Calculated properties

cubic IrAl [Pm-3m, cubic], vacancy-mediated migration of platinum, substituting for Ir, as a complex with a vacant Ir site
functional: PBEsol on r2SCAN geometries
remark: not checked against measurements; an upper bound; activation energies built on it missed their lab check
migration barrier (in all three dimensions): 4.72 eV
top of the highest hop in which the guest moves (above the lowest guest-vacancy pair): 3.64 eV

lone Bi ad-atom on W(110)
functional: RPBE
remark: the same calculation in r2SCAN+rVV10 missed its lab check on barriers
hopping diffusion barrier in the easiest direction: 0.501 eV

the reaction cyclo[CH2CH2CH2CH2CH2]* → cyclo[CH2CH2CH2CH2CH]* + H* on Co/Si-terminated CoSi2(110)
functional: RPBE//rev-vdW-DF2
energy of the transition state relative to the gas-phase reactant: 1.41 eV

non-crystalline Ga-Zn oxide of metal composition Ga:Zn = 2:1, O atom (bonded to 2 Ga and 1 Zn at 1.86 to 1.95 Å) (the higher in coupling of 2 such), defect-free, melt-quenched sample 5
functional: DFT-r2SCAN
remark: such values missed their lab check; a learned potential made the glass
quadrupole coupling C_Q of ¹⁷O: 5.87 MHz
field-gradient asymmetry η: 0.42

first transition state in the aqueous cleavage of the Ge-O bond of Ge(OH)3-OSiH3 (a cluster model of SiGe's oxide) by F⁻, 4 further explicit waters, etchant at 1 mol/L, associative path; at this point: Ge-F forms
functional: ωB97M-V/SMD//B3LYP-D4
Ge-O Wiberg bond order (bond to the leaving group): 0.68
intrinsic atomic orbital charge on the central Ge: 1.74 e
intrinsic atomic orbital charge on the leaving O: -1.00 e
Ge-F Wiberg bond order (forming bond): 0.14

3C-SiC, Br_C defect, [defect] = 1×10²⁰ cm⁻³, q = +1, ignoring scattering from mobile carriers
functional: HSE06 (partly with r2SCAN force constants) + T-matrix and Boltzmann transport
remark: the same calculation in r2SCAN missed its lab check on dopants that give free carriers; the defect's scattering is probably a little low; from a small supercell, whose images affect the defect strongly
mean phonon-defect scattering rate (2 THz): 0.72 ns⁻¹
mean phonon-defect scattering rate (3 THz): 7.7 ns⁻¹
mean phonon-defect scattering rate (4 THz): 180 ns⁻¹
mean phonon-defect scattering rate (6 THz): 110 ns⁻¹
mean phonon-defect scattering rate (8 THz): 120 ns⁻¹
mean phonon-defect scattering rate (12 THz): 100 ns⁻¹

Si at the Σ19 (331)[1-10] symmetric tilt grain boundary in fcc Al, substituting for Al 1.9 Å from the boundary plane, one solute atom per 0.87 nm²
functional: DFT-r2SCAN
remark: this method missed its lab check
segregation energy from a substitutional site in bulk Al (negative if bound): -0.05 eV

RhAl [Pm-3m], Ir migration by the vacancy mechanism, starting from Ir on Al's site and a vacancy of Al, whose lowest pair has Ir moved to Rh's site
functional: DFT-r2SCAN
remark: this method missed its lab check; an upper bound
activation energy of diffusion at a fixed vacancy concentration: 2.07 eV

clean Mo(110) single-crystal surface, ordered monolayer of the phosphonic acid C11H26NO3P (R-PO(OH)2 → RPO3H* + ½ H2, R = 11-aminoundecyl), areal density 3.58 nm⁻², 1-molecule supercell
functional: r2SCAN+rVV10 on rev-vdW-DF2 geometries
remark: not checked against measurements
reaction energy per molecule (from the uncoated surface and the gas, negative if favourable): -3.84 eV
work function of the uncoated surface: 4.76 eV

amorphous InGaZnO_x (In/Ga/Zn molar ratio 2/1/3), In atom (bonded to 5 O; to 6 O without the defect; 2.55 Å from the defect) at an O vacancy holding one H (charge +1; as H on metal; the missing O was bonded to 3 In and 1 Zn; nearest metals In at 2.0 Å, Zn at 2.3 Å, In at 2.4 Å, In at 2.5 Å and Zn at 2.8 Å)
functional: LAK on r2SCAN geometries
remark: such values missed their lab check, which had only other elements; a learned potential made the glass
quadrupole coupling C_Q of ¹¹⁵In: 247 MHz

HfZrO4 [Pc, monoclinic], S_O defect, O site, 2 Hf + 1 Zr neighbours at a mean 2.11 Å, net moment 1 μB at charge +1 and 0 μB at charge 0
functional: DFT-r2SCAN
remark: one charge is never the lowest (negative U); such values missed their lab check
emission width at 0 K (electron capture at charge +1): 0.48 eV

polar Pca2₁ phase of ZrO2 with 6.25 cat.% Ba and compensating vacancies on 3.12% of O sites, (001)-oriented film at +2% biaxial strain, single Zr30Ba2O62 special quasirandom structure, lowest unconstrained polarization-switching path found for 32 formula units
functional: DFT-r2SCAN
remark: not checked against measurements
switching barrier: 45.7 meV per formula unit

amorphous Si3N4 with 4.3 F and 4.3 NH per nm², N atom (bonded to H and 2 C, and to Si of the surface; donating an H bond to N) of intact adsorbed HNMe2, coverage 0.86 per nm²
functional: PBEsol ΔSCF on r2SCAN+rVV10 geometries
remark: not checked against measurements; one small patch, and a learned potential made the glass; the surface is metastable, as it has a lower form
core-level N 1s binding-energy shift (relative to N bonded to H and 2 C in gaseous HNMe2): 0.73 eV

amorphous In-Ga oxide (In:Ga = 1:5), In atom (neighbours O at 2.03, 2.07, 2.08, 2.14 and 2.32 Å; nearest metal Ga at 2.99 Å; 2.76 Å from the defect) at interstitial H (charge +1; as a hydroxyl; nearest metals Ga at 2.5 Å, Ga at 2.6 Å, In at 2.8 Å, Ga at 2.8 Å and In at 2.9 Å)
functional: HSE06 ΔSCF on r2SCAN geometries
remark: not checked against measurements; a learned potential made the glass; without the cell's charged background, about 0.2 eV higher per unit of positive charge
core-level In 3d binding-energy shift (relative to its element's mean in the defect-free film): 0.37 eV

α-Al2O3, Ag_Al defect, charge 0, spin 1, about C3 symmetry, nucleus: Al with 6 O at 1.86 to 1.99 Å, 2.72 Å from the atom with the most spin
functional: r2SCAN on HSE06 geometries
quadrupole coupling eQVzz/h of ²⁷Al: 3.08 MHz
net spin on the atom (in its Voronoi cell): -0.004 electrons

dissociation of SiH2Cl2* into SiH2Cl* and Cl* on the Si-terminated C54 TiSi2(111) surface precovered with 15.4 F atoms/nm², slab cell with a surface area of 1.36 nm²
functional: harmonic transition-state theory on RPBE//rev-vdW-DF2
remark: the surface itself rearranges; the layer rearranges into a lower form than its reference; the layer has a lower arrangement that the search missed; counts from the reactant's rearranged layer; may include a further rebuilding of the surface; the reactant is unbound in this method, so this means little
log10 of the forward rate constant in s⁻¹ (200 °C): -18.1
log10 of the forward rate constant in s⁻¹ (300 °C): -13.0
log10 of the forward rate constant in s⁻¹ (400 °C): -9.4

GaAs, Ag_Ga defect, net magnetization 1 μB (q = -1), 0 μB (q = -2)
functional: DD-r2SCAN
transition level above valence band (-1/-2): 0.62 eV
transition level below conduction band (-1/-2): 0.73 eV
measured: GaAs (F-43m): defect level above the valence band = 0.238 eV (for Ag, acceptor, second of two levels)

O2 adsorbed on bare monoclinic ZrO2(001), coverage 0.93 per nm², intact
functional: r2SCAN+rVV10
remark: the surface is metastable, as it has a lower form
deformation energy of the surface: 0.02 eV
deformation energy of the adsorbate: 0.00 eV
interaction energy of the deformed adsorbate and surface: -0.32 eV
nonlocal dispersion term of the adsorption energy: -0.13 eV
zero-point energy change on adsorption: 0.03 eV
highest harmonic wavenumber of the adsorbate: 1598 cm-1

amorphous InGaZnO_x (In/Ga/Zn molar ratio 3/1/1), In atom (bonded to 5 O; 3.04 Å from the defect) at an O vacancy holding two H (charge 0; as two H on metals; the missing O was bonded to 3 In and 1 Zn; nearest metals In at 2.1 Å, In at 2.1 Å, Zn at 2.3 Å, In at 2.5 Å and Zn at 2.9 Å)
functional: DFT-r2SCAN
remark: not checked against measurements; a learned potential made the glass; with the core hole its sign may differ
initial-state In 1s binding-energy shift (relative to its element's mean in the defect-free film): 0.31 eV
initial-state In 1s binding-energy shift (relative to the same atom without the defect): -0.09 eV

orthorhombic Sb2Se3, K_i defect
functional: r2SCAN+rVV10
distance from the K atom to its nearest neighbour, Se (charge +1): 3.01 Å

free-standing rutile (P42/mnm) TiO2(100) slab with 6 cation layers, (2×2) surface cell of 54 Å², 5 HF adsorbed per side
functional: one-shot HSE06 on r2SCAN+rVV10 orbitals and geometries
remark: not checked against measurements
surface energy (mean of both faces, relative to the crystal and free HF at 0 K): -0.81 J/m2
energy change from the bare film (per HF taken up, negative if favorable): -1.056 eV

hydroxylated α-cristobalite SiO2(101) (single silanols, 4.9 OH/nm²), band of the Si-O stretch of O bonded to Hf and Si (mixed with the Hf-O stretch of O bonded to Hf and Si; one mode per cell) at the reacting site after the step O-HfCl3* + H2Se → O-HfCl2(SeH)* + HCl (earlier: HfCl4 binds at O-H and loses Cl as HCl), 1.6 nm² per periodic cell
functional: HSE06-D3(BJ)
remark: not checked against measurements; the product may have lower forms
infrared intensity (per cell, field normal to the surface): 330 km/mol

the reactant complex of the gas-phase protolysis WBr5 + PH3 → W(PH2)Br4 + HBr, doublet
functional: ωB97X-D3(BJ)
H-Br distance (bond that the reaction forms): 3.09 Å
H-Br Mayer bond order (bond that the reaction forms): 0.00

gaseous SnH2I2, name: dihydridodiiodotin
functional: G0W0@ωB97X-D3(BJ)//ωB97X-D3(BJ)
remark: not checked against measurements
binding energy of occupied level 2 (counted from the highest, with levels of like energy grouped): 10.1 eV
binding energy of occupied level 3 (counted from the highest, with levels of like energy grouped): 11.6 eV
binding energy of occupied level 4 (counted from the highest, with levels of like energy grouped): 12.0 eV
binding energy of occupied level 5 (counted from the highest, with levels of like energy grouped): 12.9 eV
binding energy of occupied level 6 (counted from the highest, with levels of like energy grouped): 17.0 eV
binding energy of occupied level 7 (counted from the highest, with levels of like energy grouped): 21.1 eV

gas-phase oxygen transfer Ir(Me-amd)(CO) + N2O → IrO(Me-amd)(CO) + N2, Me-amd: N,N'-dimethylacetamidinate
functional: ωB97M-V//ωB97X-D3(BJ)
remark: this method missed its lab check on activation energies; strong spin-orbit coupling is left out; a far lower saddle may exist
activation enthalpy at 298 K (from separated reactants, singlet path): -2.8 kJ/mol

Al(C2H5)Cl* → Al(C2H5)* + Cl* step on a η2-CuAl(001) slab with Al/Cu termination, Miller indices referred to axes b < c < a
functional: rev-vdW-DF2
remark: this method puts whole depositions too far uphill
reaction energy (each species adsorbed separately): 0.11 eV

rock-salt GaN co-doped with 16.7 at.% Mg and 16.7 at.% Ge (cation basis), fully relaxed, single Ga32Mg8Ge8N48 SQS
functional: DFT-r2SCAN
remark: not checked against measurements
lattice constant a: 4.227 Å

GaN, O_N–F_i complex, q = 0, point group Cs
functional: HSE06 at r2SCAN's lattice
bond length O-Ga (the shortest at the defect, 72-site cell, one k-point): 1.850 Å
bond length F-Ga (the shortest at the defect, 72-site cell, one k-point): 1.891 Å

cubic CoAl [Pm-3m, cubic], cleavage on the (211) plane, both surfaces Co–Al terminated, initial interplanar distance 1.15 Å at the cleavage plane
functional: RPBE on rescaled r2SCAN geometries
remark: not checked against measurements; alternating moments, which are left out, would lower it
rigid work of separation (both faces together, unrelaxed): 4.86 J/m²
peak traction (in rigid separation, estimated at r2SCAN's peak opening): 31.4 GPa

1L SiGeSeTe (SnS-type, top Si/Se, bottom Ge/Te), coherent polarization reversal at fixed lattice
functional: HSE06 on r2SCAN+rVV10 geometries
remark: not checked against measurements; not at this method's own saddle
switching barrier: 533.84 meV per 4-atom cell

amorphous InGaZnO_x (In/Ga/Zn molar ratio 5/1/6), O atom (bonded to 1 In and 2 Zn; to 1 In and 3 Zn without the defect; 2.69 Å from the defect) at an O vacancy holding one H (charge +1; as H on metal; the missing O was bonded to 2 In and 1 Ga; nearest metals Ga at 1.8 Å, In at 2.5 Å, In at 2.5 Å, Zn at 3.2 Å and In at 3.6 Å)
functional: DFT-r2SCAN
remark: not checked against measurements; a learned potential made the glass; without the cell's charged background, about 0.2 eV higher per unit of positive charge; with the core hole its sign may differ
initial-state O 1s binding-energy shift (relative to its element's mean in the defect-free film): 0.04 eV
initial-state O 1s binding-energy shift (relative to the same atom without the defect): 0.15 eV

Hf0.5Zr0.5O2 (orthorhombic, (100) orientation) on SiO2 (amorphous), O atom (bonded to 1 Si at 1.63 Å, 1 Hf at 2.08 Å and 1 Zr at 2.34 Å; 3.2 Å from the defect's centre; at the interface) at an O vacancy with added F (charge 0; spin moment 1 μB; 0.7 Å into the orthorhombic Hf0.5Zr0.5O2 from the interface) in a stack
functional: PBEsol ΔSCF on HSE06 geometries
remark: atoms' shifts narrowly missed their lab check; one small model of the interface; the alloy is an ordered stand-in; the mean of any spin-split line
core-level O 1s binding-energy shift (relative to the same atom without the defect): 0.01 eV